Computed values

HSE06 (relaxed in HSE06) run on an O vacancy holding one H in amorphous In-Ga-Zn oxide (In:Ga:Zn = 1:2:1) (remark: a learned potential made the glass; not checked against measurements) finished: standard deviation over sites of the reaction energy per H of filling the vacancy from H2 gas (charge 0 when empty and +1 when filled, Fermi level at the conduction band minimum) = 0.33 eV, standard deviation over sites of the reaction energy per H of filling the vacancy from H2 gas (charge +2 when empty and +1 when filled, Fermi level at the conduction band minimum) = 0.53 eV
DD-PBE0 run on O vacancy occupied by two H in amorphous In-Ga-Zn oxide with In:Ga:Zn = 3:1:1 (remark: a learned potential made the glass; not checked against measurements) finished: standard deviation over sites of the reaction energy per H of filling the vacancy from H2 gas (charge 0 when empty and 0 when filled, Fermi level at the conduction band minimum) = 0.19 eV, standard deviation over sites of the reaction energy per H of filling the vacancy from H2 gas (charge +2 when empty and 0 when filled, Fermi level at the conduction band minimum) = 0.38 eV
HSE06 run on O vacancy occupied by a single H atom in amorphous In-Ga-Zn-O (In:Ga:Zn = 1:1:4) (remark: a learned potential made the glass; not checked against measurements) finished: standard deviation over sites of the reaction energy per H of filling the vacancy from H2 gas (charge 0 when empty and +1 when filled, Fermi level at the conduction band minimum) = 0.21 eV, standard deviation over sites of the reaction energy per H of filling the vacancy from H2 gas (charge +2 when empty and +1 when filled, Fermi level at the conduction band minimum) = 0.24 eV
HSE06 (relaxed in HSE06) run on single H atom trapped in an O vacancy in amorphous InGaZnO₄, cooled at 270 K/ps (remark: a learned potential made the glass; not checked against measurements) finished: standard deviation over sites of the reaction energy per H of filling the vacancy from H2 gas (charge 0 when empty and +1 when filled, Fermi level at the conduction band minimum) = 0.30 eV, standard deviation over sites of the reaction energy per H of filling the vacancy from H2 gas (charge +2 when empty and +1 when filled, Fermi level at the conduction band minimum) = 0.51 eV
HSE06 (relaxed in HSE06) run on an O vacancy holding one H in amorphous In-Ga oxide (In:Ga = 3:1) (remark: a learned potential made the glass; not checked against measurements) finished: standard deviation over sites of the reaction energy per H of filling the vacancy from H2 gas (charge 0 when empty and +1 when filled, Fermi level at the conduction band minimum) = 0.23 eV, standard deviation over sites of the reaction energy per H of filling the vacancy from H2 gas (charge +2 when empty and +1 when filled, Fermi level at the conduction band minimum) = 0.48 eV
HISS run on single H trapped at an O vacancy in amorphous In–Ga–O with an In:Ga cation ratio of 1:5 (remark: a learned potential made the glass; not checked against measurements) finished: standard deviation over sites of the reaction energy per H of filling the vacancy from H2 gas (charge 0 when empty and +1 when filled, Fermi level at the conduction band minimum) = 0.44 eV, standard deviation over sites of the reaction energy per H of filling the vacancy from H2 gas (charge +2 when empty and +1 when filled, Fermi level at the conduction band minimum) = 0.68 eV
HSE06 run on an O vacancy holding two H in amorphous Ga-Zn oxide (Ga:Zn = 1:2) (remark: a learned potential made the glass; not checked against measurements) finished: standard deviation over sites of the reaction energy per H of filling the vacancy from H2 gas (charge 0 when empty and 0 when filled, Fermi level at the conduction band minimum) = 0.24 eV, standard deviation over sites of the reaction energy per H of filling the vacancy from H2 gas (charge +2 when empty and 0 when filled, Fermi level at the conduction band minimum) = 0.31 eV
HSE06 run on single H trapped at an O vacancy in amorphous In–Ga–O with an In:Ga cation ratio of 2:1 (remark: a learned potential made the glass; not checked against measurements) finished: standard deviation over sites of the reaction energy per H of filling the vacancy from H2 gas (charge 0 when empty and +1 when filled, Fermi level at the conduction band minimum) = 0.22 eV, standard deviation over sites of the reaction energy per H of filling the vacancy from H2 gas (charge +2 when empty and +1 when filled, Fermi level at the conduction band minimum) = 0.52 eV